{"formula": "ScCd3", "case": "slab model of the (0001) surface, about 7 Å thick", "xc": "DFT-PBE", "remark": "doubtful", "D(E) averaged from about 0.2 eV below to about 0.2 eV above E_F [states/eV per atom]": 0.572}
{"formula": "TiNb3Al2C2", "sg": "P3m1", "case": "boron at the carbon position (next to 6 Nb), 1 in 8", "xc": "DFT-r2SCAN", "D(E) averaged from about 0.4 eV below to about 0.4 eV above E_F [states/eV per atom]": 0.335}
{"formula": "LiFe6Ge4", "sg": "R-3m", "xc": "DFT (LDA)", "total magnetic moment per atom [Bohr magnetons per atom]": 0.8}
{"formula": "ordered W0.125Mo0.875N", "sg": "Cm", "case": "neutral molybdenum vacancy defect (site 4 of 5), 32-atom cell, from the pure elements", "xc": "DFT-PBE", "defect formation energy [eV]": 0.8}
{"formula": "ordered Cs0.5Na0.5F", "sg": "R-3m", "case": "(11-20) surface plane, 9.5 Å film", "xc": "PET-MAD-S 1.6+D3(BJ) (machine-learned potential)", "γ_surf [J m⁻²]": 0.3}
{"formula": "3C-SiC", "sg": "F-43m", "case": "(110) surface plane, 9.3 Å film, hydrogen-capped", "xc": "DFT (LDA)", "calculated VBM–CBM gap [eV]": 2.0, "lab value": "bulk SiC (3C, F-43m): band gap 2.42 eV (indirect, cryogenic temperature)"}
{"formula": "Ba2SrCl6", "sg": "P-62m", "xc": "rSCAN", "remark": "doubtful: it includes the strain energy of another functional's geometry", "ΔH_mix relative to BaCl2 (P-62m) and SrCl2 (P-62m) [meV atom⁻¹]": -5.560}
{"formula": "TaSi2", "sg": "P3112", "case": "Hf substituting for Ta, 1 in 9", "xc": "DFT-PBE", "remark": "doubtful: it includes the strain energy of another functional's geometry", "substitution energy [eV]": -0.3}